DFT results

At the r²SCAN+rVV10 level, AlMeCl2 adsorbed on amorphous HfO2 with 6.7 OH per nm² (coverage 0.84 per nm², intact) (remark: partly dissociated, with a bond stretched by over 18%; one small patch, and a learned potential made the glass) shows a shortest bond from adsorbate Cl to surface Hf of 2.68 Å, a shortest bond from adsorbate Al to surface O of 1.83 Å, a shortest hydrogen bond (O-H···Cl, from the surface's H to the acceptor) of 2.20 Å, a largest change in Al-Cl bond length on adsorption of 0.501 Å, a largest change in Al-C bond length on adsorption of 0.019 Å and a largest change in C-H bond length on adsorption of 0.005 Å.